{"compound": "AlGaCdTe4", "space_group": "I-4", "method": "r²SCAN+rVV10", "E_f [eV atom⁻¹]": -0.48}
{"compound": "BeMgSi2C3", "space_group": "P6_3/mmc", "method": "DFT (r2SCAN)", "E_f [eV atom⁻¹]": -0.14}
{"compound": "HfOBr2", "space_group": "Imm2", "method": "DFT (r2SCAN)", "E_f [eV atom⁻¹]": -2.27}
{"compound": "BeHSCl", "space_group": "Cc", "method": "DFT (r2SCAN)", "E_f [eV atom⁻¹]": -0.97}
{"compound": "Al3Ge5Si2As2", "space_group": "P3m1", "method": "DFT (r2SCAN)", "E_f [eV atom⁻¹]": -0.16}
{"compound": "Zn7Au2S8", "space_group": "F-43m", "method": "DFT (r2SCAN)", "E_f [eV atom⁻¹]": -0.62}
{"compound": "PdCaH", "space_group": "Cmcm", "method": "DFT (r2SCAN)", "E_f [eV atom⁻¹]": -0.59}
{"compound": "SnTiPo", "space_group": "P4/nmm", "method": "r²SCAN+rVV10", "E_f [eV atom⁻¹]": -0.33}
{"compound": "Th2PtGe2", "space_group": "P-4m2", "method": "DFT (r2SCAN)", "E_f [eV atom⁻¹]": -0.96}
{"compound": "AlZn5", "space_group": "Cmmm", "method": "DFT (r2SCAN)", "E_f [eV atom⁻¹]": 0.04}
{"compound": "CuNb2Ti2Ge", "space_group": "F222", "method": "DFT (r2SCAN)", "E_f [eV atom⁻¹]": -0.30}
{"compound": "Zr2I3Cl", "space_group": "Pmn21", "method": "r²SCAN+rVV10", "E_f [eV atom⁻¹]": -1.25}